DFT results

formula  system  method  remark  result
otherwise H-covered Si(111)  reaction Si2H6(g) → SiH3* + SiH3* (dissociative adsorption) at two neighbouring top atoms (bare Si and bare Si), 1.15 nm² cell  transition-state theory on r2SCAN+rVV10  this method missed its lab check on barriers  base-10 logarithm of the rate constant (s⁻¹) at 800 °C, with the adsorbed state as the initial state 9.4
(101)-oriented alpha-cristobalite SiO2 with a silanol number of 4.9 OH/nm2 (all single silanols)  reaction O-H* + GeCl4 → O-GeCl3* + HCl (first ligand exchange), in-plane supercell area of 1.63 nm²  transition-state theory on rev-vdW-DF2//r2SCAN+rVV10  r2SCAN+rVV10 missed its lab check on barriers; a higher saddle may lie on the way  log_10 k(300 °C) for barrier crossing by the adsorbed reactant (k in s⁻¹) 4.8; log_10 k(400 °C) for barrier crossing by the adsorbed reactant (k in s⁻¹) 5.8
H-terminated Si0.5Ge0.5(100)-(2×1) with one H per dimer atom  reaction Si-H* + ZrCl4 → Si-ZrCl3* + HCl (ligand exchange on a hydrogen-ended surface), A = 1.22 nm² per surface cell  transition-state theory on rev-vdW-DF2//r2SCAN+rVV10  not checked against measurements; one random arrangement of the alloy; the products lie above the transition state  base-10 logarithm of the rate constant (s⁻¹) at 300 °C, with the adsorbed state as the initial state -0.1; base-10 logarithm of the rate constant (s⁻¹) at 400 °C, with the adsorbed state as the initial state 1.9